Calculated properties

Compound & Functional & Remark & Energy change on moving the defect from bulk CuAl2 to the boundary (negative if energetically favourable) [eV] \\
\hline
diffusion of the pair of substitutional Ta and a vacancy on Al sites along the (211) twin boundary in θ-CuAl2 & DFT (PBEsol) & not checked against measurements & -0.46 \\